First-principles data

NiCo3Ti2Ge4 in C222, #21 was studied in r²SCAN+rVV10, where its enthalpy of formation equals -0.26 eV/atom.
Ru4MoTi5 in P4/mmm, #123 was studied in GGA-PBEsol, where its calculated electronic band gap equals 0.00 eV.
The neutral V_Sc defect in Cu3ScY2 in P4/mmm, #123 (24-atom supercell, referenced to the pure elements) was studied in HSE (remark: doubtful: it includes the strain energy of another functional's geometry), where its formation energy equals 2.58 eV.
Within GGA-PBEsol, Pd2Nb in I4/mmm, #139 is found to have a density of electronic states g(E) within roughly 0.2 eV on either side of the Fermi level of 0.717 states/eV per atom and an average Fermi velocity of 3.253 10⁵ m/s.
Within MACE-MPA-0 (machine-learned potential), AlZn2Cu in Pmmn, #59 (remark: without LO-TO splitting) is found to have a highest phonon wavenumber at q = 0 (without LO–TO splitting) of 253 1/cm.
Within r²SCAN, a vanadium atom occupying a niobium lattice site in NbBaO3 in P63/mmc, #194 (site fraction 1/8) is found to have an a of 5.921 Å, a lattice parameter c of 9.576 Å, an average of the 6 shortest interatomic distances from the doping site of 2.081 Å and a relative variation of the volume per atom of -0.131 %.
Ni2Nb3 in I4/mmm, #139 was studied in rev-vdW-DF2, where its density of electronic states g(E) within roughly 0.2 eV on either side of the Fermi level equals 0.973 states/eV per atom.
ScY2La3Te6 in C2/m, #12 was studied in HSE, where its density of electronic states g(E) within roughly 0.4 eV on either side of the Fermi level equals 0.538 states/eV per atom.
The neutral V_As defect (4-fold site) in Be4NaAs3 in R-3m, #166 (simulation box of 32 atoms) was studied in rSCAN, where its total spin moment per cell equals 1 μB and its largest atomic spin magnetic moment equals 0.169 μB.
Within HSE, the PdRh(10-11) surface in P-3m1, #164 (9.1 Å thin film) is found to have a calculated electronic band gap of 0.00 eV.
The Bi_Rh defect in B2 InRh (site fraction 1/16) was studied in HSE, where its density of electronic states g(E) within roughly 0.4 eV on either side of the Fermi level equals 0.411 states/eV per atom.
CaCrF5 in C2/c was studied in MN15, where its calculated electronic band gap equals 6.33 eV.
Within r²SCAN, Pd4Pt5 in Immm, #71 is found to have a V/N of 15.1 Å³/atom.
Ni2PtRh3Co2 in Cm, #8 was studied in GGA-PBEsol, where its V/N equals 12.3 Å³/atom.
Within SevenNet-0+D3(BJ) (machine-learned potential), the N_O defect (site 1 of 3) in cadmium oxide (CdO) in R3m, #160 (site fraction 1/12) is found to have a substitution energy of 4.27 eV.
the Mo4WNb(1 0 0) surface in Cmm2, #35 (6.3 Å thin film) was studied in rev-vdW-DF2, where its density of electronic states g(E) within roughly 0.2 eV on either side of the Fermi level equals 1.049 states/eV per atom.
Within GGA-PBEsol, the MgSrH4(0 1 0) surface in Cmc21, #36 (13.3 Å thin film) is found to have an E_vac − E_VBM of 4.77 eV.
A neutral Se vacancy (site 2 of 3) in Ga8Se3S5 in P3m1 (48-atom cell) was studied in r²SCAN+D3(BJ), where its calculated width of the largest electronic gap close to E_F equals 0.857 eV and its calculated highest occupied to lowest unoccupied eigenvalue gap equals 0.857 eV.
Zn4C4PN7 in P1, #1 was studied in GGA-PBEsol, where its V/N equals 14.1 Å³/atom.
Within r²SCAN+D3(BJ), the Te_Se defect in 1T-vanadium diselenide (site fraction 1/18) (remark: doubtful: it includes the strain energy of another functional's geometry) is found to have a substitution energy of 0.74 eV.
AgCo3 in P-6m2, #187 was studied in EAM (force field), where its second-order elastic constant C44 equals 47.82 GPa, its Poisson's ratio (Hill) equals 0.350, its aggregate compressional wave velocity V_P equals 4.914 km/s, its polycrystalline shear wave velocity equals 2.358 km/s and its Θ_D (elastic) equals 337.6 K.
Nb substituting for Al (6-fold site) in Pt2Al3 in P-3m1 (1 in 18) was studied in GGA-PBEsol, where its substitution energy equals 2.48 eV.
Within r²SCAN, the Ta_Y defect in Y2CuGeBi in P63/mmc, #194 (site fraction 1/12) is found to have a density of electronic states g(E) within roughly 0.4 eV on either side of the Fermi level of 0.316 states/eV per atom.
The (001) surface of K4InBr5 in I4/m (13.1 Å film) was studied in r²SCAN, where its EA equals 1.21 eV.